BaNb2O6 (space group Pbam, orthorhombic), (100) surface, 12.1 Å thick film by MACE-MPA-0+D3(BJ) (machine-learned potential) → surface formation energy 0.93 J m⁻²
Y3Au2Ga (space group P4/mmm, tetragonal) by PET-MAD-S 1.6 (machine-learned potential) → C44 32.12 GPa, Poisson's ratio νH in the Hill approximation 0.324, longitudinal wave velocity of the polycrystalline aggregate 3.579 km/s, transverse elastic wave velocity in the polycrystal 1.825 km/s, Debye temperature (elastic) 213.9 K
Mg2CrCo3S8 (space group R-3m, rhombohedral), neutral chromium on the cobalt site, 28-atom supercell by MS-B86bl (remark: not the ground state) → net spin magnetization integrated over the cell 9 μ_B, largest local magnetic moment (spin contribution) 2.934 μ_B
CaFePN (space group P4/nmm, tetragonal) by DFT (PBEsol) → cell length a 3.633 angstrom, unit cell dimension c 7.963 angstrom, ρ 4.453 g/cm3, mean nearest-neighbour distance 1.952 angstrom, shortest interatomic distance d_min 1.648 angstrom